Computed values

Compound	Case	Method	Remark	Log10 of the rate constant in cm³ molecule⁻¹ s⁻¹ (100 °C, high-pressure limit)	Log10 of the rate constant in cm³ molecule⁻¹ s⁻¹ (200 °C, high-pressure limit)	Log10 of the rate constant in cm³ molecule⁻¹ s⁻¹ (300 °C, high-pressure limit)	Log10 of the rate constant in cm³ molecule⁻¹ s⁻¹ (400 °C, high-pressure limit)
Ru(tmm)(CO)2 + NH3 → RuH(NH2)(tmm)(CO)2 (oxidative addition, gas phase)	tmm: trimethylenemethane	transition-state theory with Eckart tunneling on CCSD(T)//ωB97X-D3(BJ)	the same calculation in ωB97M-V missed its lab check on rates; may be far slower at low pressure; the pair may be trapped as a complex; its basis overbinds saddles with such heavy atoms, so the barrier is probably too low	-25.4	-22.9	-21.2	-20.0
gas-phase reaction Al(CH3CH(CH3)O)(CH3)2 + SiH3OSiOSiH3 → Al(Si(CH3)(OSiH3)2)(CH3CH(CH3)O)(CH3)	second reactant: a molecular model of a twofold Si, which is a silylene; surface modeled: silica	transition-state theory with Eckart tunneling on PBE0-D3(BJ)//ωB97X-D3(BJ)	not checked against measurements; overstated, as the saddle lies below the reactants	-10.8	-12.1	-12.9	-13.4
the gas-phase ligand exchange Pt(CH3)2(cod) + BH3 → PtH(CH3)(cod) + BH2CH3	cod: 1,5-cyclooctadiene	transition-state theory with Eckart tunneling on PBE0-D3(BJ)//ωB97X-D3(BJ)	not checked against measurements; overstated, as the saddle lies below the reactants	-11.3	-11.8	-12.1	-12.3
gas-phase reaction HCl + Si(OSiH3)3 → H + SiCl(OSiH3)3	second reactant: a molecular model of an E′ centre, which is a threefold Si with an unpaired electron; surface modeled: silica	transition-state theory with Eckart tunneling on ωB97M-V//ωB97X-D3(BJ)	not checked against measurements	-18.8	-17.6	-16.7	-16.1
the gas-phase ligand exchange Ta(CH3)3Cl2 + SiH2Cl2 → Ta(CH3)2Cl3 + SiH2ClCH3	-	transition-state theory with Eckart tunneling on r²SCAN-D4//ωB97X-D3(BJ)	not checked against measurements	-35.7	-31.4	-28.6	-26.5
gas-phase reaction MoOF4 + SiH(OSiH3)3 → Mo(Si(OSiH3)3)(OH)F4	second reactant: a molecular model of a hydride; surface modeled: silica	transition-state theory with Eckart tunneling on ωB97M-V//ωB97X-D3(BJ)	not checked against measurements	-45.0	-38.8	-34.6	-31.6
gas-phase reaction WCl5 + cyclo[OSiH2OSiH2OSiH2] → W(OSiH2OSiH2OSiH2Cl)Cl4	second reactant: a molecular model of a siloxane ring of three Si; surface modeled: silica	transition-state theory with Eckart tunneling on PBE0-D3(BJ)//ωB97X-D3(BJ)	not checked against measurements; strong spin-orbit coupling is left out	-20.3	-19.2	-18.4	-17.8
gas-phase ligand exchange SiH3N(CH3)2 + Al(CH3)3 → SiH3CH3 + Al(N(CH3)2)(CH3)2	-	transition-state theory with Eckart tunneling on ωB97M-V//ωB97X-D3(BJ)	not checked against measurements; overstated, as the saddle lies below the reactants	-18.1	-17.7	-17.3	-17.1